{"formula": "InRuO4", "sg": "P21/c", "xc": "r²SCAN", "average on-site force constant of In [N/m]": 254, "average on-site force constant of Ru [N/m]": 496, "average on-site force constant of O [N/m]": 213}
{"formula": "BaCu2O3", "sg": "Cmmm", "xc": "r²SCAN", "average on-site force constant of Ba [N/m]": 101, "average on-site force constant of Cu [N/m]": 230, "average on-site force constant of O [N/m]": 149}
{"formula": "Pr2Br5", "sg": "P21/m", "xc": "r²SCAN+rVV10", "average on-site force constant of Pr [N/m]": 119, "average on-site force constant of Br [N/m]": 66}
{"formula": "Ba3TiS5", "sg": "I4/mcm", "xc": "r²SCAN+rVV10", "average on-site force constant of Ba [N/m]": 65, "average on-site force constant of Ti [N/m]": 337, "average on-site force constant of S [N/m]": 103}
{"formula": "β-MoO3", "sg": "P21/c", "xc": "r²SCAN", "average on-site force constant of Mo [N/m]": 744, "average on-site force constant of O [N/m]": 266}
{"formula": "TaVO4", "sg": "I41md", "xc": "r²SCAN+U", "average on-site force constant of Ta [N/m]": 419, "average on-site force constant of V [N/m]": 291, "average on-site force constant of O [N/m]": 221}
{"formula": "CuMn2(PO4)2", "sg": "P-1", "xc": "r²SCAN+U", "average on-site force constant of Cu [N/m]": 220, "average on-site force constant of Mn [N/m]": 144, "average on-site force constant of P [N/m]": 977, "average on-site force constant of O [N/m]": 334}
{"formula": "Ca2RhHfO6", "sg": "P21/c", "xc": "r²SCAN", "average on-site force constant of Ca [N/m]": 107, "average on-site force constant of Rh [N/m]": 548, "average on-site force constant of Hf [N/m]": 315, "average on-site force constant of O [N/m]": 180}
{"formula": "Cu2Nb8O21", "sg": "C2/m", "xc": "r²SCAN", "average on-site force constant of Cu [N/m]": 59, "average on-site force constant of Nb [N/m]": 453, "average on-site force constant of O [N/m]": 231}
{"formula": "Cs3Fe2Br9", "sg": "P63/mmc", "xc": "r²SCAN+U+rVV10", "average on-site force constant of Cs [N/m]": 24, "average on-site force constant of Fe [N/m]": 119, "average on-site force constant of Br [N/m]": 58}
{"formula": "MgH2P2O6·4H2O", "sg": "P-1", "xc": "r²SCAN+rVV10", "average on-site force constant of Mg [N/m]": 187, "average on-site force constant of H [N/m]": 260, "average on-site force constant of P [N/m]": 933, "average on-site force constant of O [N/m]": 466}
{"formula": "Ba2NbWN5", "sg": "Cmc21", "xc": "r²SCAN", "average on-site force constant of Ba [N/m]": 105, "average on-site force constant of Nb [N/m]": 412, "average on-site force constant of W [N/m]": 761, "average on-site force constant of N [N/m]": 236}
{"formula": "Cs2LiLa(BO3)2", "sg": "Pbcm", "xc": "r²SCAN", "average on-site force constant of Cs [N/m]": 47, "average on-site force constant of Li [N/m]": 86, "average on-site force constant of La [N/m]": 194, "average on-site force constant of B [N/m]": 616, "average on-site force constant of O [N/m]": 282}
{"formula": "SmBi2O4Cl", "sg": "P4/mmm", "xc": "r²SCAN", "average on-site force constant of Sm [N/m]": 203, "average on-site force constant of Bi [N/m]": 211, "average on-site force constant of O [N/m]": 154, "average on-site force constant of Cl [N/m]": 28}
{"formula": "ZrSiTe4", "sg": "Cmc21", "xc": "r²SCAN+rVV10", "average on-site force constant of Zr [N/m]": 179, "average on-site force constant of Si [N/m]": 134, "average on-site force constant of Te [N/m]": 104}
{"formula": "monoclinic potassium hexachlorotellurate", "xc": "r²SCAN+rVV10", "average on-site force constant of K [N/m]": 25, "average on-site force constant of Te [N/m]": 221, "average on-site force constant of Cl [N/m]": 54}
{"formula": "Sr3Co(CN)3", "sg": "P63/m", "xc": "r²SCAN", "average on-site force constant of Sr [N/m]": 91, "average on-site force constant of Co [N/m]": 457, "average on-site force constant of C [N/m]": 558, "average on-site force constant of N [N/m]": 422}
{"formula": "Ba2LaAlS5", "sg": "Cmc21", "xc": "r²SCAN+rVV10", "average on-site force constant of Ba [N/m]": 76, "average on-site force constant of La [N/m]": 143, "average on-site force constant of Al [N/m]": 176, "average on-site force constant of S [N/m]": 98}
{"formula": "hexagonal tungsten carbide", "sg": "P-6m2", "xc": "r²SCAN", "average on-site force constant of W [N/m]": 526, "average on-site force constant of C [N/m]": 291}
{"formula": "CuZn2AlS4", "sg": "I-42m", "xc": "r²SCAN", "average on-site force constant of Cu [N/m]": 61, "average on-site force constant of Zn [N/m]": 111, "average on-site force constant of Al [N/m]": 205, "average on-site force constant of S [N/m]": 167}
{"formula": "Ti2CN", "sg": "P4/mmm", "xc": "r²SCAN", "average on-site force constant of Ti [N/m]": 242, "average on-site force constant of C [N/m]": 266, "average on-site force constant of N [N/m]": 230}
{"formula": "ordered WSe0.5S1.5", "sg": "P-6m2", "xc": "r²SCAN+rVV10", "average on-site force constant of W [N/m]": 426, "average on-site force constant of Se [N/m]": 221, "average on-site force constant of S [N/m]": 222}
{"formula": "beta-molybdenum monoboride", "xc": "r²SCAN", "average on-site force constant of Mo [N/m]": 281, "average on-site force constant of B [N/m]": 211}
{"formula": "LaAs2P3", "sg": "P21/m", "xc": "r²SCAN", "average on-site force constant of La [N/m]": 100, "average on-site force constant of As [N/m]": 131, "average on-site force constant of P [N/m]": 181}
{"formula": "BiF3 (bismuth trifluoride)", "sg": "Pnma", "xc": "r²SCAN", "average on-site force constant of Bi [N/m]": 186, "average on-site force constant of F [N/m]": 74}
{"formula": "MgV2O4", "sg": "I41/a", "xc": "r²SCAN+U", "average on-site force constant of Mg [N/m]": 197, "average on-site force constant of V [N/m]": 309, "average on-site force constant of O [N/m]": 220}
{"formula": "Zn2VO3(PO4)", "sg": "Cm", "xc": "r²SCAN", "average on-site force constant of Zn [N/m]": 131, "average on-site force constant of V [N/m]": 734, "average on-site force constant of P [N/m]": 953, "average on-site force constant of O [N/m]": 301}
{"formula": "YScCr2O8", "sg": "F222", "xc": "r²SCAN+U", "average on-site force constant of Y [N/m]": 223, "average on-site force constant of Sc [N/m]": 129, "average on-site force constant of Cr [N/m]": 723, "average on-site force constant of O [N/m]": 227}
{"formula": "NiAlCrO4", "sg": "P41", "xc": "r²SCAN+U", "average on-site force constant of Ni [N/m]": 197, "average on-site force constant of Al [N/m]": 315, "average on-site force constant of Cr [N/m]": 408, "average on-site force constant of O [N/m]": 257}
{"formula": "ZrP2O6F2", "sg": "P-3m1", "xc": "r²SCAN+rVV10", "average on-site force constant of Zr [N/m]": 413, "average on-site force constant of P [N/m]": 1078, "average on-site force constant of O [N/m]": 378, "average on-site force constant of F [N/m]": 249}
{"formula": "BaP2", "sg": "P21/c", "xc": "r²SCAN+rVV10", "average on-site force constant of Ba [N/m]": 63, "average on-site force constant of P [N/m]": 132}
{"formula": "Ba4NiSbO8", "sg": "Cmmm", "xc": "r²SCAN+U", "average on-site force constant of Ba [N/m]": 116, "average on-site force constant of Ni [N/m]": 241, "average on-site force constant of Sb [N/m]": 546, "average on-site force constant of O [N/m]": 140}